DFT results

YZn₂Al₂ (space group Fmmm)
functional: DFT-r2SCAN
volume: 18.1 Å³ per atom